Simulation summary

DFT (r2SCAN) gives the (001) surface of BaIn4Bi2 in P42/mnm (8.0 Å film) a work function of 3.5 eV. r2SCAN+D4 gives Te replacing S (TeS) in RbTlS in P3m1 (1 in every 9 substituted) a calculated widest gap near the Fermi level of 1.909 eV and a calculated gap between filled and empty levels of 1.909 eV. r2SCAN+rVV10 gives CdGeBr4 in C2/m a volume of 29 Å³ per atom. hybrid DFT (HSE06) predicts that the (110) surface of MgScHfFe in P4mm (6.5 Å film) (remark: doubtful: it includes the strain energy of another functional's geometry) has a surface energy of 1.5 J/m². SOGGA predicts that Sc<sub>4</sub>AuGa<sub>3</sub> in P4/mmm has a density of states within about 0.2 eV of the Fermi level of 0.736 states/eV per atom. DFT (PBEsol) gives Bi replacing Sn (BiSn) (next to 2 Ag, 6 Cu and 4 Ni) in Ni<sub>4</sub>AgCu<sub>4</sub>Sn<sub>3</sub> in Cm (1 in every 9 substituted) a density of states within about 0.4 eV of the Fermi level of 0.500 states/eV per atom. MACE-MPA-0 (machine-learned potential) predicts that WVO<sub>4</sub> in P-42<sub>1</sub>m (remark: doubtful: it relaxed to a cell whose proportions differ from the given one's by over 8%) has a shear modulus (Hill average) of 74.52 GPa, a Young's modulus (Hill average) of 196.9 GPa, an elastic constant C11 of 233.9 GPa, an elastic constant C12 of 164.2 GPa, an elastic constant C13 of 137.0 GPa and an elastic constant C33 of 310.7 GPa. PBEsol+DMFT predicts that NbFe<sub>2</sub>Te<sub>3</sub> in P2<sub>1</sub>/m has a largest lasting moment of a d shell in the paramagnet of 2.361 μB and a largest instantaneous moment of a d shell of 2.627 μB. DFT (r2SCAN) predicts that PdNi<sub>3</sub>B<sub>2</sub> in Fmm2 has a density of states within about 0.2 eV of the Fermi level of 0.549 states/eV per atom. hybrid DFT (HSE06) predicts that As substituting for S in RbEuS2 in R-3m (1 in 14) has a net spin moment of the cell of 41 μB and a largest spin moment on one atom of 6.285 μB. PET-OMat-S (machine-learned potential) gives SrAlGaS<sub>4</sub> in I222 a bulk modulus of 36 GPa. hybrid DFT (HSE06) gives the (110) surface of FeCo3Ni2 in C2/m (9.6 Å film) (remark: doubtful: the run may have ended in a false, metastable or unconverged electronic or spin state) a work function of 4.4 eV. hybrid DFT (HSE06) gives In replacing Zn (InZn) (next to 1 Se and 3 Te) in HgZn<sub>3</sub>SeTe<sub>3</sub> in Amm2 (1 in every 12 substituted) (remark: doubtful: it includes the strain energy of another functional's geometry) a substitution energy of 1.2 eV. DFT (PBEsol) gives Pb<sub>2</sub>Ti<sub>4</sub>O<sub>9</sub>ClF in Cm (remark: doubtful) a hole mass (harmonic mean over directions) of 3.636 m_e. HISS predicts that a (100) slab of RhCo<sub>2</sub>Pt in I-4m2 (3.7 Å thick) has a net magnetic moment of 1.6 μB per atom. r2SCAN+SOC predicts that RhIn<sub>6</sub> in P4/mmm has a density of states within about 0.4 eV of the Fermi level of 0.457 states/eV per atom. PBEsol+DMFT gives Mn<sub>3</sub>Ir in Fm-3m a largest lasting moment of a d shell in the paramagnet of 3.732 μB and a largest instantaneous moment of a d shell of 3.869 μB. DFT (r2SCAN) predicts that a neutral missing Ti atom (VTi) (site 2 of 3) in Ti<sub>7</sub>MoC<sub>4</sub> in R3m (24-site supercell) has a density of states within about 0.4 eV of the Fermi level of 0.532 states/eV per atom. In experiments on S (orthorhombic, Fddd), the band gap is 2.6 eV. r2SCAN+D4 predicts that S (sulfur) in P3<sub>2</sub>21 has a calculated widest gap near the Fermi level of 2.203 eV and a calculated gap between filled and empty levels of 2.203 eV. r2SCAN+rVV10 gives neutral Li at an interstitial site (Li<sub>i</sub>) in V<sub>5</sub>O<sub>12</sub> in P1 (34-site supercell) a net spin moment of the cell of 3 μB and a largest spin moment on one atom of 0.725 μB. DFT (PBEsol) predicts that the (11-20) surface of KRhTe2 in R3m (6.1 Å film) has an electron affinity of 3.3 eV. DFT (PBEsol) gives W replacing Zr (WZr) in HfZrIr<sub>6</sub> in P4/mmm (1 in every 4 substituted) a substitution energy of 1.1 eV. DFT (r2SCAN) predicts that the (110) surface of HfAu2Zn in Fm-3m (4.6 Å film) (remark: doubtful) has a density of states within about 0.2 eV of the Fermi level of 0.595 states/eV per atom. DFT (r2SCAN) gives Pb replacing Sn (PbSn) in Si<sub>4</sub>Ge<sub>3</sub>Sn in C2 (1 in every 6 substituted) a lattice constant a of 8.052 Å, a lattice constant b of 11.38 Å, a lattice constant c of 3.991 Å, a mean distance from the doped site to its 4 nearest neighbours of 2.594 Å and a change in volume per atom of 0.373 %.